{"formula": "underdense amorphous InGaZnO4 of density 5.53 g/cm³", "case": "O atom (bonded to 1 Ga and 3 Zn; 3.12 Å from the defect) at interstitial H (charge -1; as a hydroxyl; nearest metals Zn at 2.4 Å, Zn at 2.5 Å, Zn at 2.7 Å, In at 3.2 Å and Ga at 3.3 Å)", "xc": "LAK on r2SCAN geometries", "remark": "such values missed their lab check; a learned potential made the glass; it may ionize in a larger cell; metals trap two of the electrons, and in HSE06 such forms are almost never as stable as charge +1; includes a lasting rearrangement of the glass", "quadrupole coupling C_Q of ¹⁷O [MHz]": 1.92}
{"formula": "amorphous Ga2O3", "case": "O atom (bonded to 3 Ga; 3.36 Å from the defect) at an O vacancy holding one H (charge +1; as H on metal; the missing O was bonded to 3 Ga; nearest metals Ga at 1.7 Å, Ga at 2.0 Å, Ga at 2.0 Å, Ga at 2.9 Å and Ga at 3.1 Å)", "xc": "LAK on r2SCAN geometries", "remark": "such values missed their lab check; a learned potential made the glass", "quadrupole coupling C_Q of ¹⁷O [MHz]": 5.37}
{"formula": "amorphous 5:1:6 indium-gallium-zinc oxide", "case": "O atom (bonded to 3 In and 1 Ga at 1.87 to 2.61 Å), defect-free quenched configuration #1", "xc": "r2SCAN with semicore states", "remark": "such values missed their lab check; a learned potential made the glass", "quadrupole coupling C_Q of ¹⁷O [MHz]": 3.40}
{"formula": "amorphous 1:3:6 indium-gallium-zinc oxide", "case": "O atom (bonded to 1 In, 1 Ga and 2 Zn at 1.86 to 2.44 Å), defect-free quenched configuration #3", "xc": "DFT (r2SCAN)", "remark": "such values missed their lab check; a learned potential made the glass", "quadrupole coupling C_Q of ¹⁷O [MHz]": -2.11, "field-gradient asymmetry η": 0.45}
{"formula": "amorphous 2:1:3 indium-gallium-zinc oxide", "case": "O atom (bonded to 1 In and 2 Zn at 1.84 to 2.09 Å), defect-free quenched configuration #2", "xc": "DFT (r2SCAN)", "remark": "such values missed their lab check; a learned potential made the glass", "quadrupole coupling C_Q of ¹⁷O [MHz]": 5.56, "field-gradient asymmetry η": 0.47}
{"formula": "amorphous InGaO_x (In/Ga = 3/1)", "case": "O atom (bonded to 3 In; 2.79 Å from the defect) at an O vacancy holding two H (charge +2; as one H on metal and a hydroxyl; the missing O was bonded to 2 In and 2 Ga; nearest metals Ga at 2.0 Å, In at 2.2 Å, Ga at 2.2 Å, In at 2.7 Å and Ga at 3.4 Å)", "xc": "HSE06 on r2SCAN geometries", "remark": "such values missed their lab check; a learned potential made the glass", "quadrupole coupling C_Q of ¹⁷O [MHz]": 5.59}
{"formula": "amorphous InZnO_x (In/Zn = 1/3)", "case": "O atom (bonded to 2 In and 2 Zn; 2.88 Å from the defect) at an O vacancy holding one H (charge +1; as H on metal; the missing O was bonded to 1 In and 3 Zn; nearest metals Zn at 1.9 Å, Zn at 1.9 Å, Zn at 2.5 Å, In at 2.7 Å and In at 3.3 Å)", "xc": "HSE06 on r2SCAN geometries", "remark": "such values missed their lab check; a learned potential made the glass; the structure isn't a minimum in HSE06", "quadrupole coupling C_Q of ¹⁷O [MHz]": 1.94}
{"formula": "amorphous 2:1:1 indium-gallium-zinc oxide", "case": "O atom (bonded to 1 In, 1 Ga and 2 Zn; 3.46 Å from the defect) at an O vacancy (charge +2; the missing O was bonded to 3 In and 1 Zn; nearest metals In at 2.2 Å, In at 2.6 Å, Zn at 2.7 Å, In at 2.7 Å and In at 3.3 Å)", "xc": "LAK on r2SCAN geometries", "remark": "such values missed their lab check; a learned potential made the glass; includes a lasting rearrangement of the glass", "quadrupole coupling C_Q of ¹⁷O [MHz]": 3.57}
{"formula": "amorphous Ga-Zn oxide (Ga:Zn = 2:1)", "case": "O atom (bonded to 2 Ga and 1 Zn; 3.13 Å from the defect) at an O vacancy (charge +2; the missing O was bonded to 3 Ga; nearest metals Ga at 2.0 Å, Ga at 2.2 Å, Ga at 2.4 Å, Zn at 3.1 Å and Ga at 3.1 Å)", "xc": "DFT (r2SCAN)", "remark": "such values missed their lab check; a learned potential made the glass", "quadrupole coupling C_Q of ¹⁷O [MHz]": 4.66, "field-gradient asymmetry η": 0.33}
{"formula": "amorphous 1:1:4 indium-gallium-zinc oxide", "case": "O atom (bonded to 2 Ga and 1 Zn; 2.91 Å from the defect) at an O vacancy holding one H (charge +1; as H on metal; the missing O was bonded to 2 Ga and 1 Zn; nearest metals Zn at 1.9 Å, Ga at 1.9 Å, Ga at 1.9 Å, Ga at 3.2 Å and Ga at 3.4 Å)", "xc": "DFT (r2SCAN)", "remark": "such values missed their lab check; a learned potential made the glass", "quadrupole coupling C_Q of ¹⁷O [MHz]": 4.72, "field-gradient asymmetry η": 0.55}
{"formula": "amorphous 1:1:2 indium-gallium-zinc oxide", "case": "O atom (bonded to 2 Ga and 1 Zn at 1.85 to 2.08 Å), defect-free quenched configuration #6", "xc": "LAK on r2SCAN geometries", "remark": "such values missed their lab check; a learned potential made the glass", "quadrupole coupling C_Q of ¹⁷O [MHz]": -3.79}
{"formula": "amorphous 4:1:1 indium-gallium-zinc oxide", "case": "O atom (bonded to 2 In and 1 Ga at 1.92 to 2.07 Å), defect-free quenched configuration #4", "xc": "HSE06 on r2SCAN geometries", "remark": "such values missed their lab check; a learned potential made the glass", "quadrupole coupling C_Q of ¹⁷O [MHz]": 4.70}
{"formula": "amorphous InGaO_x (In/Ga = 1/5)", "case": "O atom (bonded to 3 Ga; 3.00 Å from the defect) at interstitial H (charge -1; as a hydroxyl; nearest metals Ga at 2.6 Å, Ga at 2.6 Å, Ga at 2.7 Å, Ga at 2.8 Å and Ga at 2.8 Å)", "xc": "DFT (r2SCAN)", "remark": "such values missed their lab check; a learned potential made the glass; metals trap two of the electrons, and in HSE06 such forms are almost never as stable as charge +1; includes a lasting rearrangement of the glass", "quadrupole coupling C_Q of ¹⁷O [MHz]": 5.58, "field-gradient asymmetry η": 0.13}
{"formula": "amorphous InGaO_x (In/Ga = 2/1)", "case": "O atom (bonded to 3 In and 1 Ga at 2.06 to 2.13 Å), defect-free quenched configuration #2", "xc": "HSE06 on r2SCAN geometries", "remark": "such values missed their lab check; a learned potential made the glass", "quadrupole coupling C_Q of ¹⁷O [MHz]": 1.31}
{"formula": "amorphous 1:3:2 indium-gallium-zinc oxide", "case": "O atom (bonded to 2 Ga and 1 Zn; 3.71 Å from the defect) at interstitial H (charge +1; as a hydroxyl; nearest metals Ga at 2.4 Å, In at 2.7 Å, In at 2.7 Å, Ga at 3.0 Å and Zn at 3.3 Å)", "xc": "LAK on r2SCAN geometries", "remark": "such values missed their lab check; a learned potential made the glass", "quadrupole coupling C_Q of ¹⁷O [MHz]": 5.05}
{"formula": "amorphous 3:2:1 indium-gallium-zinc oxide", "case": "O atom (bonded to 3 In and 1 Ga; 2.97 Å from the defect) at an O vacancy holding one H (charge +1; as H on metal; the missing O was bonded to 3 In and 1 Ga; nearest metals In at 1.9 Å, In at 2.2 Å, In at 2.6 Å, Ga at 2.7 Å and In at 3.8 Å)", "xc": "DFT (r2SCAN)", "remark": "such values missed their lab check; a learned potential made the glass", "quadrupole coupling C_Q of ¹⁷O [MHz]": 3.35, "field-gradient asymmetry η": 0.20}
{"formula": "amorphous 2:3:1 indium-gallium-zinc oxide", "case": "O atom (bonded to 1 In and 2 Ga; 2.93 Å from the defect) at interstitial H (charge -1; as H on metal; nearest metals In at 1.8 Å, Ga at 1.8 Å, Zn at 2.8 Å, Ga at 3.0 Å and In at 3.1 Å)", "xc": "LAK on r2SCAN geometries", "remark": "such values missed their lab check; a learned potential made the glass; usually not the lowest form at this charge", "quadrupole coupling C_Q of ¹⁷O [MHz]": 3.40}
{"formula": "amorphous 3:1:2 indium-gallium-zinc oxide", "case": "O atom (bonded to 1 In, 1 Ga and 2 Zn; 3.16 Å from the defect) at interstitial H (charge -1; as a hydroxyl; nearest metals Zn at 2.2 Å, In at 2.4 Å, In at 2.6 Å, In at 2.7 Å and Ga at 3.0 Å)", "xc": "DFT (r2SCAN)", "remark": "such values missed their lab check; a learned potential made the glass; metals trap two of the electrons, and in HSE06 such forms are almost never as stable as charge +1", "quadrupole coupling C_Q of ¹⁷O [MHz]": 1.86, "field-gradient asymmetry η": 0.74}
{"formula": "amorphous InGaO_x (In/Ga = 1/1)", "case": "O atom (neighbours Ga at 1.81 Å (which has 4 O), Ga at 1.86 Å (4 O), In at 2.15 Å (6 O); 3.2 Å from the defect) at an O vacancy holding one H (charge +1; as H on metal; the missing O was bonded to 1 In and 2 Ga; nearest metals Ga at 1.7 Å, In at 2.2 Å, Ga at 2.8 Å, In at 3.4 Å and Ga at 3.6 Å)", "xc": "HSE06 on r2SCAN geometries", "remark": "such values missed their lab check; a learned potential made the glass; includes a lasting rearrangement of the glass", "quadrupole coupling C_Q of ¹⁷O [MHz]": 4.60, "field-gradient asymmetry η": 0.41}